Calculated properties

double perovskite ScCa₂SbO₆ | G0W0@r2SCAN (with r2SCAN's spin-orbit coupling added) | calculated least direct gap by G0W0 with spin-orbit coupling: 6.89 eV | calculated excess of the least direct gap over the band gap by G0W0 with spin-orbit coupling: 0.20 eV
sodium aluminum oxide NaAlO₂ in Pna2₁ | G0W0@r2SCAN | calculated least direct gap by G0W0 with spin-orbit coupling: 7.44 eV | calculated excess of the least direct gap over the band gap by G0W0 with spin-orbit coupling: 0.06 eV
InGeSe in R-3m | G0W0@r2SCAN (with r2SCAN's spin-orbit coupling added) | calculated least direct gap by G0W0 with spin-orbit coupling: 0.78 eV | calculated excess of the least direct gap over the band gap by G0W0 with spin-orbit coupling: 0.00 eV
calcium tungsten nitride CaWN₃ in C2/m | G0W0@r2SCAN (with r2SCAN's spin-orbit coupling added) | calculated least direct gap by G0W0 with spin-orbit coupling: 1.47 eV | calculated excess of the least direct gap over the band gap by G0W0 with spin-orbit coupling: 0.03 eV
beta-Si₃N₄ | G0W0@r2SCAN | calculated least direct gap by G0W0 with spin-orbit coupling: 6.98 eV | calculated excess of the least direct gap over the band gap by G0W0 with spin-orbit coupling: 0.23 eV
KSH in P2₁/m | G0W0@r2SCAN | calculated least direct gap by G0W0 with spin-orbit coupling: 5.95 eV | calculated excess of the least direct gap over the band gap by G0W0 with spin-orbit coupling: 0.00 eV
sodium scandium sulfide NaScS₂ in R-3m | G0W0@r2SCAN | calculated least direct gap by G0W0 with spin-orbit coupling: 4.36 eV | calculated excess of the least direct gap over the band gap by G0W0 with spin-orbit coupling: 0.92 eV
BiIrS in P213 | G0W0@r2SCAN (with r2SCAN's spin-orbit coupling added) | calculated least direct gap by G0W0 with spin-orbit coupling: 1.38 eV | calculated excess of the least direct gap over the band gap by G0W0 with spin-orbit coupling: 0.30 eV
yttrium hafnium oxide Y₂HfO₅ in Pnma | G0W0@r2SCAN (with r2SCAN's spin-orbit coupling added) | calculated least direct gap by G0W0 with spin-orbit coupling: 5.27 eV | calculated excess of the least direct gap over the band gap by G0W0 with spin-orbit coupling: 0.00 eV
calcium bismuth oxide Ca₄Bi₂O₉ in P-3c1 | G0W0@r2SCAN (with r2SCAN's spin-orbit coupling added) | calculated least direct gap by G0W0 with spin-orbit coupling: 3.90 eV | calculated excess of the least direct gap over the band gap by G0W0 with spin-orbit coupling: 0.08 eV
lithium scandium sulfide LiScS₂ in R-3m | G0W0@r2SCAN | calculated least direct gap by G0W0 with spin-orbit coupling: 4.24 eV | calculated excess of the least direct gap over the band gap by G0W0 with spin-orbit coupling: 1.09 eV
BiTeCl in P6₃mc | G0W0@r2SCAN (with r2SCAN's spin-orbit coupling added) | calculated least direct gap by G0W0 with spin-orbit coupling: 1.22 eV | calculated excess of the least direct gap over the band gap by G0W0 with spin-orbit coupling: 0.04 eV